amorphous In2O3 (a-In2O3), O atom (bonded to 4 In; 3.05 Å from the defect) at interstitial H (charge -1; as a hydroxyl; nearest metals In at 2.6 Å, In at 2.6 Å, In at 2.8 Å, In at 2.9 Å and In at 3.0 Å) by LAK on r²SCAN geometries (remark: such values missed their lab check; a learned potential made the glass; it may ionize in a larger cell; metals trap two of the electrons, and in HSE06 such forms are almost never as stable as charge +1; includes a lasting rearrangement of the glass) => quadrupole coupling C_Q of ¹⁷O -0.92 MHz
amorphous In-Ga-Zn oxide (In:Ga:Zn = 10:1:1), O atom (bonded to 2 In and 1 Ga; 2.80 Å from the defect) at interstitial H (charge -1; as a hydroxyl; nearest metals In at 2.6 Å, Ga at 2.7 Å, In at 2.7 Å, In at 3.1 Å and Zn at 3.2 Å) by LAK on r²SCAN geometries (remark: such values missed their lab check; a learned potential made the glass; metals trap two of the electrons, and in HSE06 such forms are almost never as stable as charge +1; includes a lasting rearrangement of the glass) => quadrupole coupling C_Q of ¹⁷O 4.93 MHz
In-Ga-Zn oxide (amorphous, 1:4:1 metal atomic ratio), O atom (bonded to 3 Ga at 1.85 to 1.92 Å), defect-free, quenched sample 2 by LAK on r²SCAN geometries (remark: such values missed their lab check; a learned potential made the glass) => quadrupole coupling C_Q of ¹⁷O 3.74 MHz
In-Ga-Zn oxide (amorphous, 1:1:2 metal atomic ratio), O atom (bonded to 2 In and 1 Zn; 2.73 Å from the defect) at interstitial H (charge -1; as H on metal; nearest metals In at 1.8 Å, In at 2.0 Å, In at 2.9 Å, Zn at 3.0 Å and Zn at 3.0 Å) by LAK on r²SCAN geometries (remark: such values missed their lab check; a learned potential made the glass; usually not the lowest form at this charge; includes a lasting rearrangement of the glass) => quadrupole coupling C_Q of ¹⁷O 5.04 MHz